Computed values

hydroxylated monoclinic ZrO2 (-111) facet with 4.5 μ-OH groups per nm², I atom (bonded to Hf, and to Zr of the surface; accepting an H bond from O; one of 2 alike) of intact adsorbed HfI4, θ = 0.75 nm⁻²; HSE06 ΔSCF on r2SCAN+rVV10 geometries (remark: its lab check passed, but had no case like this; a bond of the surface opens); I 3d5/2 binding energy (referenced to the vacuum level of the adsorbate-free surface, calibrated to one measured line) 624.02 eV